Within PW91, the (11-20) face of ordered Zr0.5Ti0.5N (P-6m2, hexagonal) (9.1 Å film) (remark: doubtful: it includes the strain energy of another functional's geometry) is found to have a surface energy of 2.47 J/m2.
Zr(Sc) (site 1 of 2) in Sc3LiNa2S6 (P2/m, monoclinic) (1 in 6) was studied in DFT-HSE06 (remark: doubtful), where its total magnetic moment per cell equals 0.000 μB and its maximum local spin moment equals 0.000 μB.
The (100) face of MoHfO5 (Pmn2_1, orthorhombic) (3.8 Å film) was studied in PBE0@PBE, where its theoretical direct band gap equals 5.203 eV.
Within PBE+D3(BJ), neutral V(Be) (4-fold site) in Be3BaO4 (P-62c, hexagonal) (64-atom cell) is found to have a theoretical maximum gap around the Fermi energy of 4.212 eV and a theoretical HOMO-LUMO energy gap ΔE_HL of 0.000 eV.
Within RPBE, the (100) surface of MgTe3 (P-421m) (15.5 Å film) (remark: doubtful: the cells may differ in a second way, such as a distortion that only some of them made, so their differences needn't come from the stated change) is found to have a theoretical direct band gap of 0.236 eV.
Mg2Zn3O5 (Cm) was studied in DFT (LDA), where its lattice parameter a equals 10.55 angstrom, its b lattice parameter equals 3.201 angstrom and its c-axis length equals 7.807 angstrom.
Se(As) in AlGa2P2As (P3m1, trigonal) (1 in 4) was studied in DFT-r2SCAN, where its energy of substitution equals 0.66 eV.
CoPt (C2/m) was studied in MEAM (force field), where its lowest optical phonon frequency at Γ (imaginary shown as negative) equals 105.7 cm^-1.
Within DFT-PBEsol, the (010) face of Mo2VGeSi5 (Cm, monoclinic) (9.0 Å film) is found to have a mean nearest-neighbour distance of 2.538 angstrom, a distance between the top and bottom atomic planes of the slab of 7.095 angstrom and a minimum interatomic distance of 2.499 angstrom.
Within PET-MAD-S 1.6 (machine-learned potential), W2CSi (P-6m2, hexagonal) is found to have a Voigt–Reuss–Hill shear modulus of 146.8 GPa, an E_Hill of 374.6 GPa, a C11 of 430.6 GPa, a C12 of 154.8 GPa, a C13 of 224.5 GPa and a C33 of 443.9 GPa.
Within r2SCAN+D3(BJ)-ATM, the (10-10) face of AlAu2Mg (P6_3/mmc, hexagonal) (3.8 Å film) is found to have a theoretical band gap of 0.00 eV.
Within DFT-PBEsol, Cu3InO2 (R-3m, rhombohedral) (remark: doubtful) is found to have a lattice parameter a of 5.745 angstrom.